Computed values

r2SCAN+rVV10 predicts that the reaction Si-H* + SiH2(NEt2)2 → Si-SiH2(NEt2)* + HNEt2 (ligand exchange on a hydrogen-ended surface) on H-terminated Si(111) (one H per surface Si atom) (1.15 nm² cell) has a length of the new Si-Si bond in the product of 2.36 Å.